{"formula": "MnP-type platinum silicide", "case": "uniaxial ε_[100] = +1.5%, ε_⊥ = 0", "xc": "WC", "average DOS within approximately ±0.2 eV of the Fermi level [states/eV per atom]": 0.237}
{"formula": "tetragonal NbTa", "sg": "P4/mmm", "xc": "SCAN", "volume per atom [Å³/atom]": 18.2}
{"formula": "hexagonal InGaSe2", "sg": "P-6m2", "xc": "r2SCAN+D3(BJ)", "directionally averaged hole effective mass (harmonic mean) [m_e]": 0.248}
{"formula": "Ta3NbC4", "sg": "I4/mmm", "case": "-2.25% uniaxial strain along [100]", "xc": "BLYP", "average DOS within approximately ±0.2 eV of the Fermi level [states/eV per atom]": 0.316}
{"formula": "TaNbN2", "sg": "Pmm2", "case": "+1% biaxial strain in the (001) plane", "xc": "GGA-PBE", "volume per atom [Å³/atom]": 11.1}
{"formula": "tetragonal SiSn", "sg": "I-4m2", "case": "at a pressure of 6 GPa", "xc": "GFN1-xTB (tight binding)", "volume per atom [Å³/atom]": 18.0}
{"formula": "germanium monosulfide (GeS)", "case": "two-dimensional structure", "xc": "DFT-LDA", "remark": "doubtful: it relaxed to a cell whose proportions differ from the given one's by over 8%", "electron affinity χ [eV]": 3.51}
{"formula": "rhombohedral PbZnSiS4", "sg": "R3m", "xc": "GGA-PBEsol", "average DOS within approximately ±0.2 eV of the Fermi level [states/eV per atom]": 0.258}
{"formula": "tetragonal LaYNi2Se6", "sg": "P4/mmm", "xc": "PET-MAD-S 1.6 (machine-learned potential)", "volume per atom [Å³/atom]": 20.9}
{"formula": "thallium gallium disulfide (TlGaS2)", "case": "two-dimensional structure, strained +2% along both in-plane axes", "xc": "GGA-PBEsol", "frequency of the lowest Γ-point optical mode (negative values denote imaginary frequencies) [cm-1]": 46.36}
{"formula": "dolomite-type CaB2SnO6", "case": "at a pressure of 12 GPa", "xc": "AM05", "remark": "doubtful", "directionally averaged hole effective mass (harmonic mean) [m_e]": 2.507}
{"formula": "hexagonal InGa2As3", "sg": "P63mc", "xc": "DFT-LDA", "volume per atom [Å³/atom]": 24.0}
{"formula": "Eu6AgIn", "sg": "P-6m2", "xc": "MACE-MPA-0 (machine-learned potential)", "volume per atom [Å³/atom]": 34.3}
{"formula": "orthorhombic TiIr2NbO8", "sg": "Cmmm", "case": "at a pressure of 4 GPa", "xc": "r²SCAN", "distance from titanium to the furthest atom in its first coordination sphere [Å]": 1.988, "relative volume variation [%]": -1.456}
{"formula": "tetragonal Ga4NPAs2", "sg": "I-4", "case": "biaxially strained by +1% in the (001) plane", "xc": "BLYP", "volume per atom [Å³/atom]": 21.0}
{"formula": "monoclinic PdPtCo2O4", "sg": "C2/m", "case": "biaxially strained by +1.5% in the (100) plane", "xc": "PET-OMAD-S (machine-learned potential)", "volume per atom [Å³/atom]": 10.3}